{"compound": "HfSi2", "space_group": "Cmcm", "system": "0.2 at.% excess Si", "method": "RPBE + dilute-defect thermodynamics", "remark": "the same calculation in r2SCAN missed its lab check on diffusion in compounds; a lower path may exist", "E_a,eff(V_Hf, ∥b, 300 °C), formation + migration [eV]": 5.88, "apparent activation energy for b-axis diffusion at 300 °C, Hf interstitial mechanism, formation plus migration [eV]": 10.27}
{"compound": "hafnium monosilicide (HfSi)", "space_group": "No. 62", "system": "Si excess of 0.2 at.%", "method": "PBEsol + dilute-defect thermodynamics", "remark": "the same calculation in r2SCAN missed its lab check on diffusion in compounds; a lower path may exist", "apparent activation energy for a-axis diffusion by the Hf vacancy mechanism at 300 °C, vacancy formation plus migration [eV]": 4.92, "Arrhenius activation energy of D_a for the Si antisite-vacancy pair at 300 °C, including defect formation and migration [eV]": 4.55, "effective activation energy for divacancy-mediated diffusion along the a axis at 300 °C (formation + migration) [eV]": 6.17, "effective diffusion activation energy E_a at 300 °C, Hf self-interstitial mechanism, a direction, sum of formation and migration energies [eV]": 10.99}